With TASK, we obtain for interstitial O near the interface of amorphous La2O3 on amorphous SiO2 (4.4 Å into the amorphous La2O3 from interface 1, bonded to 2 La + 1 Si at charge +2, bonded to 2 La + 1 Si at charge -2) (remark: one site in one model; a metastable level in HSE06; includes a wider rearrangement of the stack; the defect moves or rebonds away from this site; not converged with the cell's size; its depth differs with its charge; the same calculation in HSE06 missed its lab check) a (+2/+1) charge transition level above the VBM of amorphous La₂O₃ of 1.27 eV.

With TASK, we obtain for missing O atom near the interface of amorphous La₂O₃ with amorphous HfO₂ (5.2 Å deep in the a-HfO₂ layer measured from interface 2, bonded to 3 Hf) (remark: one site in one model; the glass itself may hold the carrier; the same calculation in HSE06 missed its lab check) a (-1/-2) charge transition level above the VBM of amorphous La₂O₃ of 3.89 eV.